DFT results

Compound & Space group & Case & Functional & Remark & Result & measured \\
\hline
calcium cadmium arsenide Ca2CdAs2 & Cmc2_1, No. 36 & - & ensemble Monte Carlo (on r2SCAN's valleys corrected by HSE06) & - & relative decrease in electron velocity between the peak-velocity field and twice that field 10 %; electron vd,max 1.04 10⁷ cm/s; field required for 90% of maximum electron velocity 20 kV/cm; electron mobility parallel to the electric field (Monte Carlo) 590 cm² V⁻¹ s⁻¹; average carrier energy for electrons under a 100 kV/cm applied field 0.423 eV; electron ⟨v⟩ over the first 50 nm travelled at F = 100 kV/cm 1.88 10⁷ cm/s & - \\
BiSbS3 & Pnma, No. 62 & - & HSE06+D3 & - & cell volume per atom 23 Å3/atom & - \\
Ag2BeSiTe4 & I-4, No. 82 & - & HSEsol & - & heat of formation -0.2 eV atom⁻¹ & - \\
Si3As4 & P-43m, No. 215 & - & r2SCAN+rVV10 & - & cell volume per atom 21 Å3/atom & - \\
scandium iridium oxide Sc2IrO6 & P4_2/mnm, No. 136 & - & Boltzmann equation in r2SCAN & without scattering by spins & ratio of largest to smallest principal lattice thermal conductivity at 300 K from the phonon Boltzmann equation at the r²SCAN level 1.06; lowest directional κL at 300 K (r2SCAN, phonon BTE) 13.27 W/m·K; lattice thermal conductivity (κxx + κyy + κzz)/3 at 300 K (r2SCAN, BTE) 13.55 W/m·K & - \\
radium nickel fluoride RaNi2F6 & P-31m, No. 162 & - & r2SCAN+U & - & bulk elastic modulus 69 GPa & - \\
NdNiBr & P-3m1 & - & r2SCAN+rVV10 & - & BTE-calculated LTC along the a axis at 300 K using r2SCAN 4.87 W/m·K; phonon thermal conductivity along b at 300 K from r²SCAN Boltzmann transport calculations 4.87 W/m·K; c-axis phonon thermal conductivity κph at T = 300 K (Boltzmann transport equation, r²SCAN meta-GGA) 0.80 W/m·K; MFP below which phonons contribute 50% of κ_lat at 300 K (r²SCAN, BTE) 20.6 nm; direction-averaged phonon thermal conductivity of the isotopically pure crystal at 300 K from the Boltzmann transport equation with r2SCAN 3.55 W/m·K; τ_4ph⁻¹/τ_tot⁻¹ for heat-carrying modes (r2SCAN-BTE, T = 300 K) 7.0 % & - \\
vanadium molybdenum carbide VMo2C2 & R-3m, No. 166 & - & phonons alone in r2SCAN, at 300 K & - & electron mean free path λ at 300 K (r2SCAN, with any SOC correction) 3.4 nm; phonon-limited electrical resistivity at 300 K 29.40 μΩ·cm & - \\
Dy4AsS3 & Pm-3m, No. 221 & - & r²SCAN & - & cell volume per atom 22 Å3/atom & - \\
indium gallium oxide InGa3O6 & Cm, No. 8 & - & r2SCANh & - & heat of formation -2.0 eV atom⁻¹ & - \\
potassium zinc oxide K2ZnO2 & Ibam, No. 72 & - & HSE06 & - & cell volume per atom 17 Å3/atom & - \\
cadmium tungsten nitride CdWN2 & P6_3/mmc, No. 194 & (0001) face & r²SCAN & - & E_surf 0.7 J/m² & - \\
strontium palladium oxide Sr2PdO3 & Immm, No. 71 & - & r2SCAN+rVV10, without spin-orbit coupling, over all directions & - & CBM effective mass 0.52 mₑ & - \\
Hg2Ge2AsP3 & C2, No. 5 & temperature: 300 & HSE06 & - & BTE-predicted c-direction phonon thermal conductivity κph at 300 K in HSE06 2.64 W/m·K & - \\
SrTiTeO6 & P312, No. 149 & - & a fit to the RPA's screening (on r2SCAN's bands) & - & inverse screening length 1.38 Å⁻¹ & - \\
MgHgZn2Se4 & I-4 & (102) surface & r²SCAN & - & E_surf 0.4 J/m² & - \\
manganese titanium sulfide MnTi2S6 & P-3m1, No. 164 & - & HSE06 & - & calculated VBM–CBM gap 0.6 eV & - \\
chalcopyrite lithium aluminum telluride & - & - & at 0 K, r2SCAN+rVV10 & - & largest clamped electro-optic coefficient 2.50 pm/V; maximum n³r (clamped) 33.1 pm/V; best-direction ratio of clamped n³r to the dielectric constant along the field 4.35 pm/V & - \\
lead indium oxide PbIn2O5 & Cmcm, No. 63 & - & MPB, on r2SCAN with the gap of HSE06 & - & short-wavelength limit of anomalous group-velocity dispersion in a waveguide 1029 nm & - \\
scheelite-type scandium vanadate & I4_1/a, No. 88 & - & Boltzmann equation in r2SCAN & - & coherence fraction κC/(κP + κC) at 300 K from r2SCAN BTE calculations 12.69 %; ratio of largest to smallest principal lattice thermal conductivity at 300 K from the phonon Boltzmann equation at the r²SCAN level 1.46; lowest directional κL at 300 K (r2SCAN, phonon BTE) 4.17 W/m·K; mean phonon Γ/ω (r2SCAN, 300 K) 2.5 %; r2SCAN direction-averaged lattice thermal conductivity κL at 300 K 5.46 W/m·K & - \\
yttrium zirconium nitride Y5ZrN4 & C2/m, No. 12 & - & anisotropic Eliashberg theory in r2SCAN & - & anisotropic Eliashberg Tc (r2SCAN, with any spin-orbit correction) 0.0 K & - \\
Al4Sb3As & P-43m, No. 215 & - & HSE06 & - & calculated VBM–CBM gap 1.4 eV & - \\
K2Cd(CO3)2 & R-3m, No. 166 & - & optB86b-vdW & - & calculated density 3.52 g cm⁻³; decomposition energy ΔEd (compound minus competing phases) 6 meV atom⁻¹ & - \\
Li4Ag4Cd3 intermetallic & Immm, No. 71 & - & r²SCAN & - & heat of formation -0.2 eV atom⁻¹ & - \\
radium aluminum nitride Ra3Al3N5 & C2/c, No. 15 & - & r²SCAN & - & heat of formation -1.1 eV atom⁻¹ & - \\
MgBe2Se3 & Cc & (010) surface & r²SCAN & - & E_surf 0.5 J/m² & - \\
zirconium tantalum carbide ZrTaC2 & R-3m, No. 166 & - & r²SCAN & - & signed spin polarisation of the current (majority +, minority −) 0.00 %; minimum plasma frequency over all directions 6.06 eV; maximum directional plasma frequency ωp,max 6.60 eV; ρλ 10.6 10⁻¹⁶ Ω m²; product of bulk resistivity and mean free path along the most favourable axis 9.6 10⁻¹⁶ Ω m²; ρ × λ (worst-case axis) 11.1 10⁻¹⁶ Ω m² & - \\
Nd2Rh3Pb5 intermetallic & Cmc2_1, No. 36 & - & r²SCAN & 4f moments left out & net magnetization 0.0 μB per atom & - \\
wurtzite gallium arsenide & - & - & a calculation of effective masses (r2SCAN on HSE06's structure, without spin-orbit coupling) & - & splitting between the spin-up and spin-down conduction band minima 0.00 eV; energy of the next band above the CBM at the same k-point, relative to the CBM 0.13 eV; smallest energy separation to the next band among states near the valence band maximum 0.00 eV; smallest principal effective mass of holes 0.48 mₑ; maximum eigenvalue of the hole effective-mass tensor 0.80 mₑ; splitting between the spin-up and spin-down valence band maxima 0.00 eV & GaAs (F-43m): hole mass 0.51 m_e (density-of-states) \\
strontium zinc nitride Sr2ZnN2 & I4/mmm, No. 139 & - & r²SCAN & - & bulk elastic modulus 73 GPa & - \\
BaAgGa6 & P4/mmm & - & linear response in r2SCAN & - & electron-phonon coupling strength 0.56 & - \\
Y5Sn3 intermetallic & P6_3/mcm, No. 193 & gap: HSE06 & r2SCAN, with independent particles & - & absorber thickness for OD = 3 at λ = 193 nm 48 nm; film n at 193 nm 1.29; 193 nm k value of the film 2.31 & - \\